Computed values

formula  symmetry  system  functional  remark  result
YInCl$_{6}$  C2/c  -  LDA  doubtful: it includes the strain energy of another functional's geometry  E$_{f}$ -1.89 eV atom⁻¹
yttrium tantalate  P2/c  lattice parameters set to TiTaO$_{4}$ values  HSE06+BSE  -  binding energy of the lowest Q = 0 exciton 0.848 eV; n at 589 nm including e–h interaction 2.222
C4Cl3CoO4Si  R3  -  vdW-DF-cx  doubtful  m$_{e}$* 7.62 m_e
Cd$_{3}$GeTe$_{4}$  Pm$\bar{3}$m  -  LDA  -  density of states within about 0.2 eV of the Fermi energy 0.348 states/eV per atom
Pd$_{5}$Ag$_{2}$Te  I4mm  -  LDA  -  density of states within about 0.2 eV of the Fermi energy 0.490 states/eV per atom
Cd$_{5}$OSe$_{4}$  I$\bar{4}$m2  -  PBEsol  -  volume 25.2 Å³/atom
Sr2YO3  P-3m1  P-3m1 order with 17% unlike pairs  WC  -  density of states within about 0.4 eV of the Fermi energy 0.196 states/eV per atom
Al$_{2}$GaP$_{2}$As  I4mm  ε$_{biax}$ = +1.5% in the (110) plane  WC  -  density of states within about 0.2 eV of the Fermi energy 0.444 states/eV per atom